First-principles data

Calculations on the reaction SiHN(CH3)2* → SiN(CH3)2* + H* on Si/Ti-terminated C54-TiSi2(131) (axes a < b < c) with harmonic transition-state theory on optB88-vdW//rev-vdW-DF2 (remark: the same calculation in rev-vdW-DF2 missed its lab check on barriers) yield a log10 k_f(200 °C) in s⁻¹ of 9.4, a log10 k_f(300 °C) in s⁻¹ of 10.2, a log10 k_f(400 °C) in s⁻¹ of 10.7 and a log10 k_b (s⁻¹ per site, unit coverages) at 300 °C of 9.4.